Computed values

interstitial Sn in amorphous La2O3, charge state q = +4, electron chemical potential at midgap, average over the cells' most stable sites
functional: r2SCAN meta-GGA
remark: not checked against measurements; a learned potential made the glass; the glass settled further in some cells
solution energy with respect to elemental bulk Sn: 0.41 eV
solution energy referenced to the isolated Sn atom: -2.72 eV

an extra Ge atom in amorphous Ta50Si20N30, relaxed from the largest voids, mean over sites
functional: r2SCAN meta-GGA
remark: not checked against measurements; a learned potential made the glass; the glass settled further at some sites
solution energy with respect to elemental bulk Ge: 0.89 eV

TiSi2 (Cmcm, orthorhombic), substitutional Ge impurity at the Ti site
functional: optB86b-vdW on r2SCAN geometries
remark: not checked against measurements
heat of solution of germanium (references: bulk Ge and bulk Ti): 4.72 eV

Ta5N6 (P6_3/mcm, hexagonal), substitutional Ni impurity at the Ta site, energetically preferred site among the inequivalent ones
functional: PBEsol on r2SCAN geometries
remark: not checked against measurements
heat of solution of nickel (references: bulk Ni and bulk Ta): 2.40 eV

an extra Sn atom in hydrogenated amorphous silicon carbide (SiC:H) with 42% H, charge +2, Fermi level at mid-gap, mean over cells' lowest sites
functional: HSE06 on r2SCAN geometries
remark: not checked against measurements; the glass is a bond-switching model
solution energy referenced to the isolated Sn atom: 1.63 eV

NiSi (Pnma), Ca on Ni's site
functional: optB86b-vdW on r2SCAN geometries
remark: not checked against measurements
heat of solution of calcium (references: bulk Ca and bulk Ni): 3.98 eV

Ni2Si (Pnma, orthorhombic), substitutional Na impurity at the Ni site, lowest of the nonequivalent sites, elemental-reference or zero-vacancy-energy bounds for the rich limits, equilibrium with other compounds disregarded
functional: PBEsol on r2SCAN geometries
remark: not checked against measurements
solution energy of Na under Ni-rich conditions, relative to bulk Na: 2.89 eV
solution energy of Na under Si-rich conditions, relative to bulk Na: 1.95 eV

silicon-rich hydrogenated amorphous silicon nitride (SiN:H) with 13% H (modelled as Si52N56H16), one triplet O2 molecule, at one cell's lowest site, centred 2.36 Å from the nearest atom of the undisturbed glass, closest contact O to H 2.46 Å
functional: r2SCAN on r2SCAN+rVV10 geometries
remark: not checked against measurements; the glass is a bond-switching model; the search can miss sites where the gas takes an electron or reacts
incorporation energy E_inc (free-gas reference, negative means bound): 0.00 eV

an extra Rh atom in amorphous Nb2O5, charge +3, Fermi level at mid-gap, mean over cells' lowest sites
functional: HSE06 on r2SCAN geometries
remark: not checked against measurements; a learned potential made the glass
solution energy referenced to the isolated Rh atom: -5.68 eV

an extra Zn atom in amorphous Si2N2O, charge +1, Fermi level at mid-gap, mean over cells' lowest sites
functional: DD-PBE0 on r2SCAN geometries
remark: not checked against measurements; a learned potential made the glass; the guest binds to a flaw of the glass in some cells
solution energy referenced to the isolated Zn atom: 0.64 eV

Ti2AlN (P6_3/mmc, hexagonal), substitutional Be impurity at the Ti site
functional: r2SCAN meta-GGA
remark: not checked against measurements
heat of solution of beryllium (references: bulk Be and bulk Ti): 2.79 eV

TaB2 (P6/mmm), interstitial Be
functional: r2SCAN meta-GGA
remark: not checked against measurements; the ideal crystal is unstable in this method; it pushes an atom of B off its site
Be defect formation energy (reference: elemental bulk Be): 4.78 eV

Ti2N (P42/mnm), interstitial Cl, most stable site, Cl taken from HCl with release of H2
functional: r2SCAN+rVV10 on rescaled r2SCAN geometries
remark: not checked against measurements; the lowest interstitial has a host atom off its site, which may take a high barrier to reach; in the undisturbed crystal it would dissolve less, bind to vacancies more strongly and perhaps move faster
solution energy E_sol excluding zero-point energy: 2.34 eV
energy of dissolution (r2SCAN ZPVE included): 2.37 eV

interstitial Tl atom in porous organosilicate glass (SiCOH) with two methyls per three Si atoms, charge state 0, averaged over the lowest-energy site in each cell
functional: PBEsol on r2SCAN geometries
remark: not checked against measurements; the glass is a bond-switching model
solution energy with respect to elemental bulk Tl: 1.97 eV
solution energy referenced to the isolated Tl atom: -0.42 eV

TiC (Fm-3m, cubic), P trapped at a vacancy of Ti, P in 4-fold C coordination, displaced host C, vacancy-formation cost included, P from gaseous P2, removed Ti to elemental Ti
functional: RPBE on rescaled r2SCAN geometries
remark: not checked against measurements
solution energy E_sol excluding zero-point energy: 3.90 eV
energy of dissolution (r2SCAN ZPVE included): 3.97 eV

MoP (P-6m2, hexagonal), Pt interstitial defect
functional: PBEsol on r2SCAN geometries
remark: not checked against measurements
Pt defect formation energy (reference: elemental bulk Pt): 5.58 eV

a-As2Se3, one NH3 molecule, site of lowest insertion energy in one supercell, nearest atom of the unperturbed glass 2.56 Å from its center, tightest contact N–As 2.50 Å
functional: rev-vdW-DF2 on r2SCAN+rVV10 geometries
remark: not checked against measurements; a learned potential made the glass
incorporation energy E_inc (free-gas reference, negative means bound): -0.54 eV

MoC (P-6m2, hexagonal), substitutional Rh impurity at the Mo site, chemical potentials bounded by the elemental phases or spontaneous vacancy formation, competing compounds not considered
functional: optB86b-vdW on r2SCAN geometries
remark: not checked against measurements
solution energy of Rh under Mo-rich conditions, relative to bulk Rh: 1.78 eV
solution energy of Rh under C-rich conditions, relative to bulk Rh: 1.33 eV

TiN (Fm-3m, cubic), substitutional Cd impurity at the Ti site, chemical potentials bounded by the elemental phases or spontaneous vacancy formation, competing compounds not considered
functional: optB86b-vdW on r2SCAN geometries
remark: not checked against measurements
solution energy of Cd under Ti-rich conditions, relative to bulk Cd: 5.32 eV
solution energy of Cd under N-rich conditions, relative to bulk Cd: 2.80 eV

TaSi2 (P6222), Sn on Si's site, rich limits set by the pure elements or spontaneous vacancies, ignoring other compounds
functional: PBEsol on r2SCAN geometries
remark: not checked against measurements
solution energy of Sn under Ta-rich conditions, relative to bulk Sn: 0.93 eV
solution energy of Sn under Si-rich conditions, relative to bulk Sn: 1.80 eV

Ta2N (P-31m, trigonal), substitutional Ir impurity at the N site, energetically preferred site among the inequivalent ones
functional: r2SCAN meta-GGA
remark: not checked against measurements
solution energy of Ir relative to bulk Ir and N2: 7.21 eV

ScAl (Pm-3m, cubic), substitutional Au impurity at the Al site
functional: optB86b-vdW on r2SCAN geometries
remark: not checked against measurements
heat of solution of gold (references: bulk Au and bulk Al): -0.42 eV

NbN (P-6m2, hexagonal), substitutional Y impurity at the Nb site
functional: r2SCAN meta-GGA
remark: not checked against measurements
heat of solution of yttrium (references: bulk Y and bulk Nb): 1.35 eV

TaC (Fm-3m, cubic), substitutional Ir impurity at the Ta site
functional: optB86b-vdW on r2SCAN geometries
remark: not checked against measurements
heat of solution of iridium (references: bulk Ir and bulk Ta): 4.34 eV

an extra P atom in amorphous TaC, relaxed from the largest voids, mean over sites
functional: RPBE on r2SCAN geometries
remark: not checked against measurements; a learned potential made the glass; the glass settled further at some sites
solution energy with respect to elemental bulk P: 0.13 eV

RuAl (Pm-3m, cubic), substitutional vanadium impurity at the Ru site, chemical potentials bounded by the elemental phases or spontaneous vacancy formation, competing compounds not considered
functional: r2SCAN meta-GGA
remark: not checked against measurements
solution energy of V under Ru-rich conditions, relative to bulk V: 0.62 eV
solution energy of V under Al-rich conditions, relative to bulk V: -0.80 eV

amorphous GeSe, one H2 molecule, at one cell's lowest site, centred 2.78 Å from the nearest atom of the undisturbed glass, closest contact H to Se 2.73 Å
functional: r2SCAN+rVV10
remark: not checked against measurements; a learned potential made the glass
incorporation energy E_inc (free-gas reference, negative means bound): 0.02 eV
zero-point energy correction to the solution energy: 0.09 eV

IrSi (Pnma, orthorhombic), substitutional Fe impurity at the Si site
functional: PBEsol on r2SCAN geometries
remark: not checked against measurements
heat of solution of iron (references: bulk Fe and bulk Si): 2.80 eV

PtAl2 (Fm-3m), Cu on Al's site
functional: r2SCAN meta-GGA
remark: not checked against measurements
heat of solution of copper (references: bulk Cu and bulk Al): 1.45 eV

interstitial Sb in amorphous Ni50Zr50, inserted into the largest voids, then relaxed, average over sites
functional: r2SCAN meta-GGA
remark: not checked against measurements; a learned potential made the glass
solution energy with respect to elemental bulk Sb: -0.66 eV
E_sol(TS) of the lowest-barrier hop, ref. bulk Sb: 0.29 eV

HfN (Fm-3m, cubic), substitutional Ca impurity at the Hf site, chemical potentials bounded by the elemental phases or spontaneous vacancy formation, competing compounds not considered
functional: RPBE on r2SCAN geometries
remark: not checked against measurements
solution energy of Ca under Hf-rich conditions, relative to bulk Ca: 0.08 eV
solution energy of Ca under N-rich conditions, relative to bulk Ca: -0.69 eV

HfB2 (P6/mmm, hexagonal), substitutional Li impurity at the Hf site
functional: r2SCAN meta-GGA
remark: not checked against measurements; may not be converged with the cell's size
heat of solution of lithium (references: bulk Li and bulk Hf): 2.56 eV